Computed values

At the RPBE//rev-vdW-DF2 level, Al(C2H5)3 adsorbed on Al-terminated Al3Ta(110) precovered with 7.2 Cl per nm² (1.4 nm² cell) (remark: the same calculation in rev-vdW-DF2 missed its lab check on clean surfaces; the surface itself rearranges; the layer rearranges into a lower form than its reference; may include a further rebuilding of the surface) shows an adsorption energy E_ads (negative = bound) of 0.23 eV.
At the ωB97M-V/SMD//B3LYP-D4 level, the third intermediate in the aqueous cleavage of the Ge-N bond of GeF3-NHGe(OH)3 (a cluster model of the oxidised surface of a nitride of Ge) by HF with H3O⁺ (3 further explicit waters, etchant at 1 mol/L, its parts already together, associative path; at this point: adduct) shows a Wiberg bond order between the central Ge and the leaving N of 0.47, an IAO net charge q(Ge) of the central atom of 1.85 e, a q_IAO(leaving N) of -0.88 e and a Wiberg bond order of the new Ge–O bond of 0.44.
At the PBE0-D3(BJ)//ωB97X-D3(BJ) level, the gas-phase conversion of Rh(CH2CHCH2)3 to Rh(CH2CHCH2)2(SiCl3) via silylation by Si2Cl6 with release of SiCl3CH2CHCH2 (remark: not checked against measurements; part of the path wasn't followed, so the barrier may be higher) shows a ΔH‡ (298 K, singlet path, vs. separated reactants) of 117.6 kJ mol⁻¹.
According to r²SCAN with semicore states, an O atom (bonded to 3 In at 2.06 to 2.13 Å) in amorphous indium zinc oxide with an atomic In:Zn ratio of 5:1 (defect-free, quenched sample 6) (remark: such values missed their lab check; a learned potential made the glass) has a ¹⁷O QCC (C_Q) of 3.84 MHz.
According to r2SCAN, SiC (P63mc, no. 186) (wurtzite structure, in tension along [10-10], other stresses relaxed) has a lateral strain ε_lat normal to the plane containing the load axis and [-12-10] at 15% longitudinal tensile strain of -0.9 %, a lateral strain ε_lat normal to the plane containing the load axis and [-12-10] at 17.5% longitudinal tensile strain of -0.9 % and a lateral strain ε_lat normal to the plane containing the load axis and [-12-10] at 20% longitudinal tensile strain of -0.8 %.
At the harmonic transition-state theory on rev-vdW-DF2 level, the loss of one F atom from adsorbed SiFN(CH3)2 to the Co/Si-terminated CoSi2(110) surface, leaving SiN(CH3)2* and F* (remark: this method missed its lab check on barriers; the surface itself rearranges) shows a log10 kf(200 °C) in s⁻¹ of 7.0, a log10 kf(300 °C) in s⁻¹ of 8.4 and a log10 kf(400 °C) in s⁻¹ of 9.4.
According to HSE06 on r²SCAN geometries, an O atom (bonded to 2 Ga; 1.68 Å from the defect) at interstitial H (charge -1; as a hydroxyl; nearest metals Ga at 2.5 Å, Ga at 2.5 Å, Ga at 2.7 Å, Ga at 3.2 Å and Ga at 3.2 Å) in amorphous Ga2O3 (a-Ga2O3) (remark: such values missed their lab check; a learned potential made the glass; metals trap two of the electrons; the sign means little, as η is near 1) has a ¹⁷O QCC (C_Q) of -4.84 MHz.
According to RPBE//r²SCAN+rVV10, the reaction H* + H* → H2(g) (recombinative desorption) at two bonded surface atoms (Ga-H and N-H) on clean GaN(10-10) apart from one Si atom occupying the nearest like top-layer site not bonded to the site (1.32 nm² cell) (remark: r2SCAN+rVV10 missed its lab check on barriers) has a ΔE‡ of 2.40 eV and an Ea,rev (from adsorbed products) of 0.79 eV.
At the r²SCAN+rVV10//rev-vdW-DF2 level, solid B3S3Br3 (SMILES BrB1SB(Br)SB(Br)S1) (molecular crystal, space group P21/c, 4 formula units per primitive cell) (remark: the same calculation in rev-vdW-DF2 missed its lab check on differences between like compounds; melting and decomposition are ignored) shows a log10(p_vap/Pa) at 25 °C of 0.1, a log10(p_vap/Pa) at 50 °C of 1.2, a log10(p_vap/Pa) at 100 °C of 3.0, a log10(p_vap/Pa) at 150 °C of 4.4 and a subl. temp. (VP = 1 mmHg) of 347 K.
At the LAK on r²SCAN geometries level, an O atom (bonded to 3 Ga; 3.33 Å from the defect) at interstitial H (charge -1; as a hydroxyl; nearest metals Ga at 2.4 Å, Zn at 2.7 Å, Ga at 2.8 Å, Ga at 3.0 Å and Ga at 3.0 Å) in amorphous gallium zinc oxide with an atomic Ga:Zn ratio of 2:1 (remark: such values missed their lab check; a learned potential made the glass; metals trap two of the electrons) shows a ¹⁷O QCC (C_Q) of 4.64 MHz.
At the harmonic transition-state theory on optB88-vdW//rev-vdW-DF2 level, the decomposition of surface-bound RhCl(PF3)2 to surface-bound Rh(PF3)2 and Cl on Rh(111) with 6.4 coadsorbed CH3 per nm² (1.57 nm² cell) (remark: the same calculation in rev-vdW-DF2 missed its lab check on clean surfaces' barriers; the saddle has no imaginary mode on a rigid slab; any barrier to entering the layer is left out; may be too fast, as any rise to the separated fragments isn't counted) shows a log10 of the reactive uptake coefficient at 300 °C, excluding site blocking by the layer of 0.0.
At the HSE06 level, the Si_Al–V_La pair in rhombohedral LaAlO3 (in its lowest form at each charge) (remark: rough, as the host's stress is far from linear; the supercell may bias an open shell's anisotropy; not checked against measurements) shows a linear strain dependence of the formation energy under in-plane biaxial tension on (001), defect charge -1, Fermi level pinned at the valence band edge of 165 meV/%, a minimum ∂E_form/∂ε over orientations, uniaxial tension along [100] with lateral relaxation, charge state -1, Fermi level at Ev of -20 meV/% and a formation energy change per unit tensile strain under [100] uniaxial stress, highest value over orientations, q = -1, EF at the valence band maximum of 69 meV/%.
According to DD-PBE0 on HSE06 geometries, the Ge_C–N_C pair in diamond (C) (charge 0, spin 1/2, about Cs symmetry, nucleus: C with 4 C at 1.49 to 1.55 Å, 1.49 Å from the atom with the most spin, mean of 2 alike) has an isotropic ¹³C hyperfine coupling constant of -24.4 MHz, a dipolar ¹³C hyperfine coupling constant T (A∥ = a_iso + 2T) of 1.07 MHz and a Voronoi spin population of the atom of 0.000 electrons.
At the PBEsol on HSE06 geometries level, the Ge_Al–Li_Al pair in AlN (charge 0, spin 1/2, about Cs symmetry, nucleus: Al with 4 N at 1.87 to 1.91 Å, 1.89 Å from the atom with the most spin, mean of 2 alike) (remark: the isotropic part lacks core polarization) shows an a_iso(²⁷Al) of -19.5 MHz and an axial part b of the aluminum-27 hyperfine interaction (A∥ = A_iso + 2b) of 0.69 MHz.
According to HSE06, B on Si's site next to interstitial H in HfSiO4 (I41/amd) (charge -1, spin 1/2, about C1 symmetry, nucleus: O with 1 Si at 1.65 Å and 2 Hf at 2.08 to 2.26 Å, 2.81 Å from the atom with the most spin) (remark: this charge is never the stable one) has an isotropic ¹⁷O hyperfine constant A_iso of -45.7 MHz, an electron–nuclear dipolar coupling constant T for ¹⁷O (A∥ = A_iso + 2T) of -7.17 MHz, a ¹⁷O nuclear quadrupole coupling e²Qq/h of 3.03 MHz, an asymmetry parameter η of 0.87, a Voronoi spin population of the atom of 0.054 electrons and a local s-channel spin population (PAW-sphere projection) of 0.005 electrons.
At the r2SCAN level, an O atom (bonded to 3 In; 2.99 Å from the defect) at an O vacancy (charge +2; the missing O was bonded to 2 In and 2 Ga; nearest metals Ga at 2.0 Å, Ga at 2.1 Å, In at 2.4 Å, In at 2.5 Å and Ga at 3.2 Å) in amorphous indium gallium oxide with an atomic In:Ga ratio of 1:1 (remark: not checked against measurements; a learned potential made the glass; without the cell's charged background, about 0.2 eV higher per unit of positive charge; with the core hole its sign may differ) shows an initial-state O 1s core-level binding energy shift relative to the O average in the defect-free film of -0.50 eV and an O 1s BE shift (initial state only, same atom, defective minus pristine) of 0.31 eV.
At the r²SCAN on PBEsol geometries level, substitutional Rh on the W site at the 1/2⟨111⟩ 71° mixed dislocation in W (Im-3m, no. 229) (Burgers vector 1/2⟨111⟩, line along ⟨111⟩, glide plane (110), one defect per 8.2 Å of line) (remark: this method missed its lab check) shows a binding energy to the dislocation (positive = attractive) of 1.30 eV.
According to optB88-vdW//rev-vdW-DF2, the reaction Al(acac)Cl* → AlCl* + acac* on Al/Cu-terminated η2-CuAl(001) (axes b < c < a) (acac: acetylacetonate) (remark: the same calculation in rev-vdW-DF2 missed its lab check) has an energy barrier for the surface reaction from the adsorbed initial state of 1.74 eV.
At the r²SCAN with semicore states level, an O atom (bonded to 1 In, 1 Ga and 1 Zn at 1.81 to 2.09 Å) in a-In–Ga–Zn–O with cation ratio In:Ga:Zn = 2:1:3 (defect-free, quenched sample 5) (remark: such values missed their lab check; a learned potential made the glass) shows a ¹⁷O QCC (C_Q) of 4.25 MHz.
According to rev-vdW-DF2//r²SCAN+rVV10, the etch step I2(g) → I (held as an anion, near the surface but with no covalent bond to it) + I (on a further Si), with the surface's Si-Si parted, and Si-H formed (the first reaction of I2 near the Si-Si back bond of (*Si)SiI3; once the site has reacted with 2 HI) on H-terminated Si(100)-(2×1) (one H per dimer atom) (1.18 nm² cell) (remark: not checked against measurements) has a pre-reaction adsorption energy (negative = favorable) of -0.58 eV and a relative energy of the product (separated reactants = 0) of 0.01 eV.
At the r²SCAN + Kubo-Greenwood on PBEsol geometries level, a random distribution of Ta on the Cu sublattice of Cu (Fm-3m, no. 225) (5.8 per 100 lattice sites, atoms at rest, averaged over directions) shows an electrical resistivity in the T → 0 limit of 85.2 μΩ-cm and a residual resistivity per unit defect concentration of 15 μΩ cm per % of sites.
According to r²SCAN+rVV10, the etch step CF4(g) → CF3 (on 3 W) + F (on 1 W) (CF4 breaking its C-F bond) on clean WC(0001), W-terminated (0.88 nm² cell) has a Bader charge of the reacting W atom at the transition state of 1.08 e, a Bader charge of the reacting C atom at the transition state of 2.21 e and a Bader charge of the reacting F atom at the transition state of -0.67 e.
According to RPBE//r²SCAN+rVV10, the etch step (*Ge)2GeCl2 → the surface without it + GeCl2(g) (GeCl2 leaving; once the site has reacted with 1 HCl) on H-terminated Ge(100)-(2×1) (one H per dimer atom) (1.28 nm² cell) (remark: r2SCAN+rVV10 missed its lab check on desorption) has a rxn energy (to sep. products) of 0.84 eV and a desorption energy of the gas-phase product of -0.27 eV.
According to PBEsol on HSE06 geometries, Te_O in monoclinic HfO2 (charge +1, spin 1/2, on the O site with 3 Hf at a mean 2.08 Å, about C1 symmetry, nucleus: Te with 2 O at 2.43 to 2.63 Å and 4 Hf at 2.58 to 2.93 Å, part of the defect and with the most spin) (remark: this charge is never the stable one; the isotropic part lacks core polarization; in a test radical the isotropic part was over 25% off the all-electron value) has an A_iso(¹²⁵Te) of -88.6 MHz and an anisotropic ¹²⁵Te hyperfine constant b (A∥ = a + 2b) of -663 MHz.